Be₁₂Mo (I4/mmm, tetragonal), r2SCAN-relaxed structure
functional: r2SCAN + spin-orbit coupling + Boltzmann transport with a constant mean free path
remark: not checked against measurements
transverse orbital magnetoresistance Δρ/ρ (averaged over three axes, with field times mean free path at 100 T nm): 2.7 %
transverse orbital magnetoresistance Δρ/ρ (averaged over three axes, with field times mean free path at 1000 T nm): 70 %
longitudinal orbital magnetoresistance Δρ/ρ (averaged over three axes, with field times mean free path at 100 T nm): 1.0 %
longitudinal orbital magnetoresistance Δρ/ρ (averaged over three axes, with field times mean free path at 1000 T nm): 16 %

Cu (Fm-3m), Ga on Cu's site at the top of the slip by 1/6[11-2] on (111)
functional: r2SCAN meta-GGA
remark: not checked against measurements
segregation energy (on the site nearest the fault plane, negative if bound): -0.051 eV
change in the fault energy per 1% of sites (estimated for a dilute random solution): -2.9 mJ/m²

a-InGaZnO₄, O atom (bonded to 2 In and 1 Ga; 3.82 Å from the defect) at an O vacancy holding one H (charge +1; as H on metal; the missing O was bonded to 3 In; nearest metals In at 2.0 Å, In at 2.1 Å, In at 2.3 Å, Zn at 3.1 Å and In at 3.1 Å)
functional: HSE06 on r2SCAN geometries
remark: such values missed their lab check; a learned potential made the glass
quadrupole coupling C_Q of ¹⁷O: 5.48 MHz

all-amorphous HfO₂-on-In₃GaZn₂O₈ stack, In atom (bonded to 5 O at 2.08 to 2.20 Å; 2.2 Å from the defect's centre; 2.4 Å into the amorphous In3GaZn2O8 from the interface) at an O vacancy (charge 0; 1.6 Å into the amorphous In3GaZn2O8 from the interface) in a stack
functional: PBEsol ΔSCF on HSE06 geometries
remark: atoms' shifts narrowly missed their lab check; one small model of the interface
core-level In 3d binding-energy shift (relative to the same atom without the defect): -0.04 eV
initial-state part of the In 3d shift (relative to the same atom without the defect): 0.44 eV
final-state (screening) part of the In 3d shift (relative to the same atom without the defect): -0.48 eV

the reaction SiH3N(CH3)2* → SiH2N(CH3)2* + H* on Ni-terminated δ-Ni2Si(100) (axes b < a < c) precovered with 1.3 iPr-amd per nm², 1.57 nm² cell, iPr-amd: N,N'-diisopropylacetamidinate
functional: harmonic transition-state theory on RPBE//rev-vdW-DF2
remark: the surface itself rearranges; the layer rearranges into a higher form than its reference, and a lower one may exist; may be too fast, as any rise to the separated fragments isn't counted
log10 of the forward rate constant in s⁻¹ (200 °C): 7.7
log10 of the forward rate constant in s⁻¹ (300 °C): 8.4
log10 of the forward rate constant in s⁻¹ (400 °C): 9.0

N on O's site in amorphous In-Zn oxide (In:Zn = 5:1), at an O site originally bonded to In at 2.04 Å, In at 2.07 Å, In at 2.11 Å
functional: r2SCAN meta-GGA
remark: a learned potential made the glass; not checked against measurements, and a related check on crystals missed; the RPA puts such levels lower in energy; one site in one model
transition level below conduction band (+1/-1): -0.21 eV

hydroxylated (0001) surface of α-Al₂O₃ with a bridging OH density of 15.3 nm⁻², surface O atom (bonded to 2 Al, and to Mg of the adsorbate; level with the adsorbate-free surface's top heavy atom) beside the adsorbed product of the step O-H* + MgCp2 → O-Mg(C5H5)* + CpH, 0.73 nm⁻² coverage
functional: PBEsol ΔSCF on r2SCAN+rVV10 geometries
remark: its lab check passed, but had no case like this; the product may have lower forms
core-level O 1s binding energy (from the vacuum level of the adsorbate-free surface, calibrated to one measured line): 533.19 eV
core-level O 1s binding-energy shift (relative to the substrate's own line): -1.15 eV

W(110) with a terrace Cl density of 5.3 per nm², etch step *WCl4 + *Cl → WCl5(g) (the W is an adatom, and takes Cl from the terrace), in-plane supercell area: 1.13 nm2
functional: RPBE//r2SCAN+rVV10
remark: not checked against measurements; a higher saddle may lie on the way; the open-shell product is less sure
overall barrier (largest rise from any state to a later one, desorption included): 2.95 eV